Computed values

According to hybrid DFT (HSE06), a Zn atom (bonded to 3 O at 1.86 to 1.94 Å; 3.4 Å from the defect's centre; 1.8 Å into the amorphous InGaZn4O7 from the interface) at an O vacancy with 2 N in place of 2 O beside it (charge +2; 1.2 Å into the amorphous Al2O3 from the interface) in a stack of a-Al2O3-coated a-InGaZn4O7 (remark: one small model of the interface; includes a wider rearrangement of the stack) has an IAO-derived net atomic charge q(Zn) in the ground state of 1.47 e.
According to hybrid DFT (HSE06), a Zn atom (bonded to 4 O at 1.91 to 2.21 Å; 3.9 Å from the defect's centre; 1.8 Å into the amorphous InGaZnO4 from the interface) at an O vacancy with added 2 H (charge +4; 1.8 Å into the amorphous InGaZnO4 from the interface) in a stack of a-Al2O3-coated a-InGaZnO4 (remark: one small model of the interface; includes a wider rearrangement of the stack; atoms move off their sites; the passivant doesn't stay bonded at the defect; the defect has rebonded away from its first site) has an IAO-derived net atomic charge q(Zn) in the ground state of 1.53 e.
According to hybrid DFT (HSE06), a Zn atom (bonded to 4 O at 1.87 to 2.27 Å; 0.8 Å into the amorphous InGaZnO4 from the interface) in a stack of amorphous InGaZnO4 with an amorphous SiO2 overlayer (model #2) (remark: one small model of the interface) has an IAO-derived net atomic charge q(Zn) in the ground state of 1.52 e.
According to hybrid DFT (HSE06), a Zn atom (bonded to 3 O at 1.85 to 1.93 Å; 2.9 Å from the defect's centre; 1.5 Å into the amorphous In3GaZn2O8 from the interface) at an O vacancy with added H (charge +3; 0.3 Å into the amorphous HfO2 from the interface) in a stack of amorphous HfO2 on amorphous In3GaZn2O8 (remark: one small model of the interface; includes a wider rearrangement of the stack; atoms move off their sites; the passivant doesn't stay bonded at the defect) has an IAO-derived net atomic charge q(Zn) in the ground state of 1.49 e.
According to hybrid DFT (HSE06), a Zn atom (bonded to 4 O at 1.93 to 2.19 Å; 0.1 Å into the amorphous HfO2 from the interface) in a stack of a-HfO2-coated a-InGaZnO4 (remark: one small model of the interface) has an IAO-derived net atomic charge q(Zn) in the ground state of 1.51 e.
According to hybrid DFT (HSE06), a Zn atom (bonded to 4 O at 1.93 to 2.13 Å; 6.9 Å into the amorphous InGaZn4O7 from the interface) in a stack of a-HfO2-coated a-InGaZn4O7 (remark: one small model of the interface) has an IAO-derived net atomic charge q(Zn) in the ground state of 1.48 e.